Calculated properties

PBE0-D3(BJ)//ωB97X-D3(BJ) predicts that the reaction Mn(OAc)(g) → Mn(g) + OAc(g) (remark: not checked against measurements) has a bond cleavage energy at 0 K of 3.76 eV.

ωB97M-V//ωB97X-D3(BJ) gives the gas-phase ion-pair formation e⁻ + RhCp(C4H6) → RhCp⁻ + 1,3-C4H6⁺ + e⁻ (ligand: butadiene) (remark: not checked against measurements) a thermodynamic threshold energy at 0 K of 11.31 eV.

RPBE//rev-vdW-DF2 predicts that BH₂OC(CF₃)(CHC(CF₃)(O))_ad → hfac_ad + BH₂_ad at the iridium (111) surface (hfac: hexafluoroacetylacetonate) (remark: not checked against measurements; a bond is so stretched that an adsorbate may be little more than its pieces) has a Δ_rE for separately adsorbed species of 0.07 eV.

ωB97M-V without VV10//ωB97X-D3(BJ) gives gaseous MeSO3H (name: methanesulfonic acid) (remark: not checked against measurements) a static isotropic electronic polarizability α_iso of 6.54 Å3.

a mean-field microkinetic model on rev-vdW-DF2 (worse than guessing on published processes) gives thermally activated (plasma-free) ALD of Mo₃Si on Mo₃Si(110) with Si termination, exposures in the order MoBr₄, Si₂Cl₆, H₂ (doses: 10 Pa for 2 s then 100 Pa for 10 s then 100 Pa for 10 s, with 5 s purges) (remark: this model missed its lab check; growth from the precursor alone may be false; rests on which adsorbates are assumed to crowd each other; the precursor may go on decomposing, so the real window may end far lower; the film may be impure; a dose's limit may be the assumed depth at some temperatures) a bottom of the ALD process temperature window, scan of 50–400 °C of 175 °C and a top of the ALD temperature window over a 50 to 400 °C sweep of 300 °C.

PBEsol (partly with r2SCAN force constants) + T-matrix and Boltzmann transport gives the point defect P_B in cubic boron monoarsenide (charge state +2, free-carrier scattering neglected) (remark: the same calculation in r2SCAN missed its lab check on dopants that give free carriers; from a small supercell, whose images affect the defect strongly) a defect concentration giving Δκ_L/κ_L,0 = −10% at 300 K of 1.3e+18 cm^-3 and a defect concentration giving Δκ_L/κ_L,0 = −50% at 300 K of 1.6e+19 cm^-3.

r²SCAN gives slip along [010] on the (001) plane of titanium monosilicide [Pnma, No. 62] (interplanar spacing at the slip plane 1.28 Å, lattice parameters b < c < a) a modulus of the Burgers vector for this slip of 3.631 angstrom.

transition-state theory on rev-vdW-DF2//r2SCAN+rVV10 gives the reaction [C5H7O2]* + MoO2Cl2 → Cl* + [C5H7O2]MoO2Cl* at a full inhibitor layer of acetylacetone (enol) (bound by Hacac → C5H7O2* + ½ H2; 2.7 per nm²) on bare Co(0001) (1.47 nm² cell, gas at 10 Pa) (remark: not checked against measurements; a structure isn't fully relaxed; from a constrained structure, not a true saddle; the adsorbed precursor is ionized, so this holds only at about one per cell; the product can fall back, so it assumes a further step that takes 1 s; with estimated vibrations) a log10 of the net turnover frequency in s⁻¹ at 250 °C, neglecting competing reactions of -11.4, a log10 of the net turnover frequency in s⁻¹ at 400 °C, neglecting competing reactions of -11.9 and a log10 of the net turnover frequency in s⁻¹ at 550 °C, neglecting competing reactions of -12.1.

r2SCAN+rVV10 predicts that the surface formed by adsorbing HCl on bare MgO(100) at an areal density of 2.8 nm⁻² (lateral cell area of 1.41 nm²) (remark: a rebuilt layer, which a real surface needn't reach) has a Q_Bader (mean, before modification) of surface O that ends up bonded to 1 added H of -1.74 e, a mean net atomic charge (Bader) after modification, surface O with 1 added H neighbours of -1.52 e, a ⟨d(O–Mg)⟩ of the intact back bonds before modification for surface O bonded to 1 of the added H atoms of 2.104 angstrom and a ⟨d(O–Mg)⟩ of the intact back bonds after modification for surface O bonded to 1 of the added H atoms of 2.150 angstrom.

B2GP-PLYP-D3(BJ)//ωB97X-D3(BJ) gives gaseous BH(OH2) (name: aquahydridoboron) (remark: not checked against measurements; more diffuse functions might bind the anion more) a vertical detachment energy of the anion (weakly bound fragments) of -0.03 eV.

LDA on PBEsol geometries predicts that randomly located carbon interstitial defects (C_i) in wolfram [Im-3m, No. 229] (c = 12.0/100 per lattice site) has an electronic density of states at the Fermi energy, N(E_F) of 0.55 states/(eV atom).

rev-vdW-DF2 gives the surface reaction SiH₄_ads → SiH₃_ads + H_ads on Mo(110) with 2.9 × 10¹⁴ cm⁻² of preadsorbed (CH₃)₃CN (simulation cell of 1.75 nm² in the surface plane) (remark: this method missed its lab check on clean surfaces' barriers; it may split as it lands) an E_a from the adsorbed reactant of 0.18 eV.